We ran BEEF-vdW on Pt2Rh3Au4 in Fmm2 and found that its spin polarization near the Fermi level is -24.23 %, its largest local magnetic moment (spin contribution) is 0.812 μB and its energy of mixing ΔE_mix (reference states: Pt5Au4 and Rh5Au4, both in space group I4/mmm) is -0.029 meV atom⁻¹. When Co2FeSi in Fm-3m is calculated with DFT-r2SCAN (remark: doubtful), the spin polarization near the Fermi level is 58.03 %. When NiRuSrO6 in P312 is calculated with DFT-HSE06, the spin polarization near the Fermi level is 100 % and the largest local magnetic moment (spin contribution) is 1.265 μB. When NbMoY2Si2 in P-4m2 is calculated with r²SCAN+D3(BJ)-ATM, the spin polarization near the Fermi level is -26.84 % and the largest local magnetic moment (spin contribution) is 0.254 μB. We ran DFT-PBEsol on Sr2FeNbO6 in Fm-3m (remark: not the ground state; doubtful: two programs disagree under PBEsol) and found that its spin polarization near the Fermi level is -9.06 %. When Mn4Pd4BiSb3 in P-43m is calculated with DFT-r2SCAN, the spin polarization near the Fermi level is 30.70 %, the modulus of rigidity (Hill average) is 28.29 GPa, the VRH Young's modulus is 77.52 GPa, the elastic tensor component C11 is 124.0 GPa, the elastic tensor component C12 is 87.32 GPa and the elastic tensor component C44 is 37.86 GPa. When CrAu2O2 in P-3m1 (-1% (0001) biaxial strain) is calculated with DFT-HSE06, the spin polarization near the Fermi level is 77.86 %, the largest local magnetic moment (spin contribution) is 2.564 μB, the ΔE vs. the undeformed cell is 2.471 meV atom⁻¹ and the direction-averaged in-plane stress σ_ip (positive for tension) is -2.993 GPa. When FeGaSi in F-43m (on the lattice of FeGaGe) is calculated with rSCAN, the spin polarization near the Fermi level is -25.60 % and the largest local magnetic moment (spin contribution) is 1.872 μB. When Zn6CuMn in P4/mmm (+2% (001) biaxial strain) is calculated with DFT-PBEsol (remark: doubtful), the spin polarization near the Fermi level is -22.82 % and the ΔE vs. the undeformed cell is 0.267 meV atom⁻¹. We ran LAK on Pt2PdFe in P4/mmm (uniaxial [110] strain of +1.5%) (remark: doubtful) and found that its spin polarization near the Fermi level is -54.87 %. We ran optB88-vdW on VMo2S3Se3 in P3m1 and found that its spin polarization near the Fermi level is -9.66 %. We ran vdW-DF-cx on Co2ZrCa in P4/mmm and found that its spin polarization near the Fermi level is 10.04 % and its largest local magnetic moment (spin contribution) is 0.411 μB. We ran DFT-r2SCAN on corundum-type V2O3 in R-3c (uniaxial [0001] strain of +2.4%) (remark: doubtful: two programs disagree under PBEsol) and found that its spin polarization near the Fermi level is 100 %. We ran LAK on Pb2Cr in P6_422 and found that its spin polarization near the Fermi level is 6.40 % and its largest local magnetic moment (spin contribution) is 4.103 μB. We ran DFT-PBEsol on V4In3 in P6/mmm (on the lattice of Ti4In3) (remark: doubtful) and found that its spin polarization near the Fermi level is 28.14 % and its largest local magnetic moment (spin contribution) is 1.480 μB. We ran DFT-PBEsol on Bi2CuRuO6 in R3 (P = 4 GPa) (remark: not the ground state) and found that its spin polarization near the Fermi level is -8.40 % and its largest local magnetic moment (spin contribution) is 1.047 μB. When Pt8Co in I4/mmm (P = 15 GPa) is calculated with DFT-PBEsol, the spin polarization near the Fermi level is -32.93 %. We ran SCAN+rVV10 on LaTi2InC in P4/mmm and found that its spin polarization near the Fermi level is 34.40 % and its largest local magnetic moment (spin contribution) is 0.670 μB. We ran DFT-HSE06 on VFeSb in P63/mmc (+1.5% uniaxial strain along [1-100]) (remark: doubtful) and found that its spin polarization near the Fermi level is -15.01 % and its largest local magnetic moment (spin contribution) is 2.513 μB. We ran DFT-r2SCAN on GaInMo2O6 in Pm (remark: doubtful) and found that its spin polarization near the Fermi level is 86.95 %. We ran DFT-r2SCAN on Cu3Ti5 in P-4m2 and found that its spin polarization near the Fermi level is 15.09 % and its largest local magnetic moment (spin contribution) is 0.888 μB. We ran DFT-PBEsol on Mn4Pd3Pt in P4/mmm (remark: not the ground state; doubtful) and found that its spin polarization near the Fermi level is -38.96 %. When In6TiHfSc4 in I4/mmm (+0.75% (001) biaxial strain) is calculated with DFT-PBEsol, the spin polarization near the Fermi level is 14.03 %, the largest local magnetic moment (spin contribution) is 0.352 μB, the ΔE vs. the undeformed cell is 0.812 meV atom⁻¹ and the direction-averaged in-plane stress σ_ip (positive for tension) is 0.849 GPa. When Fe2ErSi2 in I4/mmm (-2% (001) biaxial strain) is calculated with DFT-PBEsol, the spin polarization near the Fermi level is -77.56 %, the largest local magnetic moment (spin contribution) is 2.629 μB and the direction-averaged in-plane stress σ_ip (positive for tension) is -3.850 GPa. When CuPdRb2F6 in Fm-3m is calculated with DFT-r2SCAN, the spin polarization near the Fermi level is 99.89 % and the largest local magnetic moment (spin contribution) is 1.288 μB. We ran DFT-PBEsol on Nd2AuZnSi2 in P-6m2 (at 6 GPa) and found that its spin polarization near the Fermi level is 92.46 % and its largest local magnetic moment (spin contribution) is 3.264 μB. When EuInAlGe2 in P3m1 is calculated with rev-vdW-DF2+U, the spin polarization near the Fermi level is 17.14 % and the largest local magnetic moment (spin contribution) is 6.723 μB. When Pt3Rh2Nd in Cmmm is calculated with r²SCAN-L, the spin polarization near the Fermi level is 11.18 % and the largest local magnetic moment (spin contribution) is 2.882 μB. When Na2TiCrS4 in P2/m is calculated with optB88-vdW, the spin polarization near the Fermi level is 77.57 % and the largest local magnetic moment (spin contribution) is 3.067 μB. We ran DFT-PBEsol on WCu5 in R32 and found that its spin polarization near the Fermi level is 5.77 %, its modulus of rigidity (Hill average) is 45.55 GPa, its VRH Young's modulus is 126.7 GPa, its elastic tensor component C11 is 282.2 GPa, its elastic tensor component C12 is 173.7 GPa and its elastic tensor component C13 is 131.1 GPa. We ran r²SCAN+rVV10 on Mo2TiCN2 in P3m1 and found that its spin polarization near the Fermi level is -52.12 % and its largest local magnetic moment (spin contribution) is 0.271 μB. We ran DFT-HSE06 on IrSc4Mg3 in P4/mmm and found that its spin polarization near the Fermi level is 6.08 %.